Formula; Symmetry; Case; Functional; Remark; Result
amorphous In-Ga-Zn-O (In:Ga:Zn = 1:3:6); -; "O atom (neighbours Ga at 1.90 Å (which has 3 O), Ga at 2.02 Å (5 O), Ga at 2.04 Å (4 O), Zn at 2.06 Å (4 O); 3.06 Å from the defect) at an O vacancy holding one H (charge 0; as H on metal; the missing O was bonded to 1 Ga and 3 Zn; nearest metals Zn at 1.8 Å, Zn at 2.0 Å, Ga at 2.2 Å, Zn at 2.5 Å and Zn at 3.2 Å)"; HSE06 on r2SCAN geometries; "a learned potential made the glass; this form is never the stable one in HSE06"; "local s spin magnetization inside the PAW sphere 0.008 electrons; p component of the local spin magnetization in the PAW sphere 0.046 electrons"
low-cristobalite SiO2(101) carrying 4.9 single (Q³) SiOH groups per 100 Å²; -; reaction O-H* + SiH3Cl → O-SiH3* + HCl (first ligand exchange), 1.63 nm² cell; HSE06-D3(BJ)//r2SCAN+rVV10 with a ωB97M-V cluster correction; r2SCAN+rVV10 missed its lab check on barriers; "activation energy from the adsorbed state 0.80 eV; relative energy of the TS (separated reactants = 0) 0.38 eV; activation barrier for the reverse reaction, starting from the adsorbed products 0.78 eV; overall energy barrier including desorption (largest rise from any state to a subsequent one) 0.80 eV"
Si on Al's site near the interface of amorphous Al2O3 on amorphous SiO2; -; 1.0 Å into the amorphous Al2O3 from interface 2, at a site bonded to 4 O; HSE06 hybrid DFT; "one site in one model; one charge is only metastable; the glass itself may hold the carrier; this method missed its lab check; includes rebonding"; "Franck–Condon (vertical) transition level from charge 0 to +1, above Ev of a-Al2O3 2.73 eV; reorganization energy in the final charge state, q = 0 → +1 3.10 eV; mass-weighted structural difference between the equilibrium geometries in charge states +1 and 0 10.5 amu^½ Å"
bare (111)-oriented copper surface; -; "C atom (in C4O4W; bonded to O and W, and to Cu of the surface; one of 2 alike) of the adsorbed product of the step W(CO)5* → W(CO)4* + CO* (earlier: W(CO)6 dissociates at its bond to CO), coverage 1.14 per nm²"; PBEsol ΔSCF on r2SCAN+rVV10 geometries; "its lab check passed, but had no case like this; the product may have lower forms"; C 1s core-level binding energy relative to EF (calibrated against one experimental peak) 285.60 eV
bare Al(111); -; C atom (bonded to O and 2 C) of intact adsorbed hexafluoroacetylacetone (enol), coverage 0.91 per nm²; RPBE ΔSCF on r2SCAN+rVV10 geometries; not checked against measurements; core-level C 1s binding-energy shift (relative to C bonded to O and 2 C in gaseous Hhfac, 1.23, 1.43 and 1.54 Å from its heavy neighbours, after adding the adsorbate-free surface's work function) -4.21 eV
Pd diffusion along the coincidence interface of Ru(0001) with Ti-terminated TiN(111); -; matched at 16:13 surface cells, rotated by 13.9°, TiN strained by 0.3% and 0.3%; DFT (PBEsol); "the same calculation in r2SCAN missed its lab check; an idealized interface"; "total activation energy for diffusion along [2-1-10] 4.17 eV; total activation energy for diffusion along [01-10] 4.17 eV; activation energy in the easiest direction minus the bulk value -1.12 eV; activation energy of the triple product sδD_gb minus that of bulk diffusion (easiest direction) -1.73 eV"
monoclinic HfO2; -; Ca_Hf, charge -1, spin 1/2, about C1 symmetry, nucleus: Hf with 7 O at 2.04 to 2.22 Å, 2.2 Å from the atom with the most spin; PBEsol on HSE06 geometries; "this charge is never the stable one; the isotropic part lacks core polarization"; "¹⁷⁷Hf isotropic hyperfine parameter a_iso -12.0 MHz; ¹⁷⁷Hf anisotropic hyperfine parameter b (A∥ = a + 2b) -0.39 MHz"
sinoite (Si2N2O); -; O_N–N_O center, charge +1, spin 1/2, about C1 symmetry, nucleus: N with 3 Si at 1.72 Å, 2.68 Å from the atom with the most spin; DD-PBE0 on HSE06 geometries; -; "¹⁴N Fermi contact hyperfine constant 8.18 MHz; ¹⁴N anisotropic hyperfine constant b (A∥ = a + 2b) 2.98 MHz; e²Qq/h (¹⁴N) -1.96 MHz; spin density integrated over the atom's Voronoi cell 0.051 electrons"
a 5-layer stack of MoS2 in AbA BcB CbC BcB AbA stacking; -; sites lettered from the bottom, anions in capitals; optB86b-vdW; "not checked against measurements; this method probably binds layers somewhat too strongly"; binding energy per interface between layers 25.29 meV/Å²
amorphous InGaZnO4 quenched at 3 K/ps; -; "Zn atom (bonded to 4 O; 3.39 Å from the defect) at an O vacancy with one H 2.2 Å away (charge -1; as H on metal; the missing O was bonded to 1 In, 1 Ga and 2 Zn; the metals nearest to the vacant site are Ga at 1.7 Å, Zn at 1.8 Å, Zn at 2.3 Å, In at 2.4 Å and Zn at 2.9 Å)"; r2SCAN meta-GGA; "not checked against measurements; a learned potential made the glass; metals trap two of the electrons, and in HSE06 such forms are almost never as stable as charge +1; without the cell's charged background, about 0.2 eV higher per unit of positive charge; with the core hole its sign may differ"; "initial-state contribution to the Zn 1s binding energy shift from the average over Zn atoms in the defect-free film 0.57 eV; initial-state ΔBE(Zn 1s) vs. the same atom without the defect 0.36 eV"
orthorhombic (Pca2_1) Hf0.5Zr0.5O2(001) ferroelectric capacitor with Ti-terminated TiN(111) electrodes at zero bias; -; 8 cation planes thick, ordered alloy, rock-salt TiN strained to fit the film, abrupt single-domain model, polarization counted from cubic fluorite, with Pt in place of the metal of the electrode's first plane at its top interface, polarized away from the top interface, planes counted from the interface that the polarization points away from; r2SCAN+rVV10; "not checked against measurements; an electrode reconstructed; the film became distorted at an interface"; "g(EF) for cation layer 1 0.017 per eV per cation; g(EF) for cation layer 2 0.0011 per eV per cation; g(EF) for cation layer 3 9.9e-05 per eV per cation; g(EF) for cation layer 4 2.2e-05 per eV per cation; g(EF) for cation layer 5 0.00023 per eV per cation; g(EF) for cation layer 6 0.0050 per eV per cation"
Ir(111) with no preadsorbed species; -; "band of the bend of CH bonded to two C and Ir (the 3rd highest in wavenumber of 6 such; one mode per cell) at the reacting site after the step Pt(MeCp)Me3 → Pt(MeCp)Me2* + Me*, 1.0 nm² cell"; rev-vdW-DF2; "not checked against measurements; other bonds also changed, which the equation doesn't show; the product may have lower forms"; IR band intensity per simulation cell (electric field along the surface normal) 0.1 km/mol
the gas-phase dissociative electron attachment e⁻ + CuCl(PF3) → CuCl⁻ + PF3; -; -; CCSD(T)//ωB97X-D3(BJ); not checked against measurements; minimum energy thermochemically required for the reaction at 0 K 0.41 eV
an extra Ta atom in amorphous NbN; -; relaxed from the largest voids, mean over sites; PBEsol on r2SCAN geometries; "not checked against measurements; a learned potential made the glass; the glass settled further at some sites"; heat of solution relative to bulk Ta -0.30 eV
a-GaZnO (Ga:Zn = 5:1); -; "Ga atom (bonded to 4 O; 3.37 Å from the defect) at an O vacancy (charge +2; the missing O was bonded to 3 Ga; nearest metals Ga at 2.0 Å, Ga at 2.1 Å, Ga at 2.7 Å, Ga at 2.7 Å and Zn at 3.2 Å)"; r2SCAN meta-GGA; "not checked against measurements; a learned potential made the glass; without the cell's charged background, about 0.2 eV higher per unit of positive charge; with the core hole its sign may differ"; "initial-state contribution to the Ga 1s binding energy shift from the average over Ga atoms in the defect-free film -0.31 eV; initial-state ΔBE(Ga 1s) vs. the same atom without the defect -0.10 eV"
the reaction Al(CH3)3* → Al(CH3)2* + CH3* on Al-terminated RuAl(100) precovered with 14.9 F per nm²; -; 1.07 nm² cell; rev-vdW-DF2; "this method missed its lab check on clean surfaces' barriers; the surface itself rearranges; any barrier to entering the layer is left out"; TS energy vs. gas-phase reactant -0.26 eV
H loss from adsorbed N2H4 to give NH2NH* and H* on Ru(10-15) after preadsorption of 1.8 C5H5 per nm²; -; 1.69 nm² cell; harmonic transition-state theory on rev-vdW-DF2; this method missed its lab check on clean surfaces' barriers; "log10 of the forward rate constant in s⁻¹ at 200 °C 8.6; log10 of the forward rate constant in s⁻¹ at 300 °C 9.4; log10 of the forward rate constant in s⁻¹ at 400 °C 10.0; base-10 logarithm of the per-site reverse rate constant in s⁻¹ at 300 °C and unit coverages 3.6"
Ga2O3 in the amorphous state; -; "O atom (neighbours Ga at 1.83 Å (which has 4 O), Ga at 1.87 Å (4 O), Ga at 1.91 Å (5 O); 3.2 Å from the defect) at an O vacancy (charge +2; the missing O was bonded to 3 Ga; nearest metals Ga at 1.8 Å, Ga at 2.1 Å, Ga at 2.4 Å, Ga at 2.8 Å and Ga at 3.3 Å)"; r2SCAN meta-GGA; "such values missed their lab check; a learned potential made the glass; the structure isn't a minimum in HSE06; includes a lasting rearrangement of the glass; the sign means little, as η is near 1"; "¹⁷O quadrupole coupling C_Q (eQV_zz/h) 3.96 MHz; electric field gradient asymmetry parameter 0.90"
baddeleyite-type HfO2 (P21/c) containing compensating V_O on 3.12% of the O sublattice and 12.5% Y (cation basis) that fills in turn neighboring cation planes whose normal is the polar phase's b axis; -; stress-free, Hf28Y4O62 cell; DFT-LDA; -; "mean static dielectric constant at fixed strain 17.2; smallest principal component of the clamped static dielectric tensor 14.7; intermediate principal value of the clamped static dielectric tensor 18.0; ε_max^S (static, largest principal value) 18.8"
a-InGaO (In:Ga = 1:1); -; "O atom (bonded to 1 In and 2 Ga; 3.04 Å from the defect) at an O vacancy (charge 0; the missing O was bonded to 2 In and 2 Ga; nearest metals In at 2.0 Å, Ga at 2.0 Å, Ga at 2.4 Å, In at 2.9 Å and In at 3.4 Å)"; r2SCAN meta-GGA; "not checked against measurements; a learned potential made the glass; with the core hole its sign may differ"; "initial-state contribution to the O 1s binding energy shift from the average over O atoms in the defect-free film 0.14 eV; initial-state ΔBE(O 1s) vs. the same atom without the defect 0.17 eV"
wurtzite GaN; P63mc; B on Ga's site next to In on Ga's site, charge 0, C1 symmetry, local vibrational mode: the 5th highest of 7 found about its light atoms, in a phonon gap; r2SCAN meta-GGA; the defect has a further local mode, which wasn't calculated; "kinetic energy distribution (KED) fraction for the B atom in the defect 0.22; squared amplitude of the normalised mass-weighted eigenvector on one N atom at a distance of 1.62 Å from the defect B 0.19; squared amplitude of the normalised mass-weighted eigenvector on one N atom at a distance of 1.68 Å from the defect B 0.15; squared amplitude of the normalised mass-weighted eigenvector on one N atom at a distance of 1.64 Å from the defect B 0.14; squared amplitude of the normalised mass-weighted eigenvector on one N atom at a distance of 1.69 Å from the defect B 0.12; angle of the mode eigenvector to the crystallographic c axis at the defect's boron atom 80 deg"
gaseous Si(OMe)3(OiPr); -; name: isopropoxytrimethoxysilane; binary-encounter-Bethe (BEB) theory on G0W0 levels//ωB97X-D3(BJ); not checked against measurements; "electron-impact total ionization cross section (TICS) at 12 eV 0.383 Å²; electron-impact total ionization cross section (TICS) at 15 eV 2.50 Å²; electron-impact total ionization cross section (TICS) at 20 eV 8.13 Å²; electron-impact total ionization cross section (TICS) at 30 eV 17.0 Å²; electron-impact total ionization cross section (TICS) at 50 eV 24.9 Å²; electron-impact total ionization cross section (TICS) at 70 eV 27.0 Å²"
tantalum-doped R3m InGaZnO4 with a dopant concentration of 1.4×10²¹ cm⁻³ (11.1% of the zinc sites); -; crystal with Ga and Zn in separate layers, periodic array of neutral dopants, at the undoped r2SCAN lattice, site symmetry m, no spin-orbit coupling; HSE06 on r2SCAN geometries; "this method missed its lab check; another form is close in energy, and other methods may prefer it"; "electron optical mass parallel to c for the rigid-band host at equal carrier concentration 1.05 m0; optical effective mass perpendicular to the c axis (undoped host, rigid bands, same electron concentration) 0.514 m0"
rhombohedral perovskite LaAlO3; -; Ru_La; r2SCAN with HSE06 band edges; "a further charge may be stable; a charge may not be stable"; lowest thermodynamically stable charge state -3 e
Ge–Ge bond oxidation in GeH2(OH)-GeH3 (a germanium cluster model) by H2SO5 in aqueous solution; -; 3 further explicit waters, etchant at 1 mol/L, its parts already together, multistep oxidation; PBE0-D3(BJ)/SMD//B3LYP-D4; this method missed its lab check; "G(reactant complex) − G(separated reactants) at 25 °C 0.5 kJ mol⁻¹; Gibbs free energy of the first transition state (Ge-O bond formation) relative to the separated reactants at 25 °C 28.0 kJ mol⁻¹; Gibbs free energy at 25 °C of adduct intermediate Int1 referenced to the infinitely separated reactants 19.8 kJ mol⁻¹; relative free energy of the second transition structure (H transfer) at 25 °C, with the sum of the isolated reactants set to zero 19.6 kJ mol⁻¹; ΔG(separated reactants → adduct Int2) at 25 °C 11.2 kJ mol⁻¹; Gibbs energy of the third transition state relative to the separated reactants (2 Ge-O bonds form, Ge-Ge breaks, O-O breaks and H transfer, 25 °C) 94.2 kJ/mol"
anatase TiO2 (I41/amd) with Ta/(Ta+Ti) = 1.56% (4.6×10²⁰ cm⁻³); -; periodic array of neutral dopants, at the undoped r2SCAN lattice, no spin-orbit coupling; r2SCAN meta-GGA; the same calculation in HSE06 missed its lab check; computed doping-induced band gap change between the host-like band edges 0.035 eV
single oxygen vacancy with an added NH unit near the amorphous Al2O3/amorphous In3GaZn2O8 heterointerface; -; 0.4 Å into the amorphous In3GaZn2O8 from interface 1; r2SCAN meta-GGA; "one site in one model; one charge is only metastable; the glass itself may hold the carrier; the passivant doesn't stay bonded at the defect; includes a wider rearrangement of the stack; its depth differs with its charge; the same calculation in HSE06 missed its lab check"; E(+4/+3) − EV, with EV of amorphous In3GaZn2O8 -0.07 eV
the reaction AlCl3* → AlCl2* + Cl* on Al/Co-terminated CoAl(110) precovered with 14.3 Al per nm²; -; 0.91 nm² cell; harmonic transition-state theory on rev-vdW-DF2; "this method missed its lab check on clean surfaces' barriers; may be too fast, as any rise to the separated fragments isn't counted"; "log10 of the forward rate constant in s⁻¹ at 200 °C 11.2; log10 of the forward rate constant in s⁻¹ at 300 °C 11.5; log10 of the forward rate constant in s⁻¹ at 400 °C 11.7; log10 of the reactive sticking probability at 300 °C 0.0"
ordered Ga0.25Al0.75P; P-43m, cubic; Ca_Al, an ordered alloy; DD-RSH-CAM; "not converged with the cell's size; a lower state may be missing; this method missed its lab check on levels"; "zero-phonon transition energy for electron capture by the q = 0 defect 1.91 eV; structural relaxation energy after a defect of charge 0 captures an electron 0.28 eV; mean energy of the phonons coupled to electron capture by a center of charge 0 34 meV; lower bound on the HR factor for electron capture at charge 0 8.4; classical electron capture barrier for charge state 0 2.34 eV; emission peak energy for radiative electron capture in charge state 0 1.63 eV"
In-doped 3C-SiC (F-43m) with 3.7% of the C sites substituted (1.8×10²¹ cm⁻³); -; periodic array of neutral dopants, at the undoped r2SCAN lattice, no spin-orbit coupling; HSE06 on r2SCAN geometries; "not checked against measurements; dopant states pin the Fermi level, so the carrier count is an estimate"; Fermi level relative to the conduction band minimum 0.095 eV
4H-SiC; -; C_i–Mg_Si center, on the quasi-cubic site of Si, net spin 1 μB at charge +1 and 0 μB at charge 0, in a metastable form at charge +1; DD-r2SCAN; such values missed their lab check; "vertical emission energy for radiative electron capture at charge state +1 2.72 eV; optical ionization energy (vertical) for electron detrapping from charge 0 3.43 eV; vertical luminescence energy for valence-band hole capture, initial defect charge 0 0.07 eV; vertical photoionization energy for hole emission from charge state +1 0.78 eV"
AlN(0001) with 0.75 F per top-layer Al atom; -; "surface Al atom (bonded to 3 N, and to C of the adsorbate; 1.6 Å below the adsorbate-free surface's top heavy atom) beside reacted InMe3 (split into C2H6In (on Al and F) and CH3 (on Al)), coverage 1.00 per nm²"; r2SCAN ΔSCF on r2SCAN+rVV10 geometries; "its lab check passed, but had no case like this; the slab has an unscreened polarization field; other products may be lower"; Al 2p3/2 XPS shift due to final-state effects, measured from the substrate's own peak 0.13 eV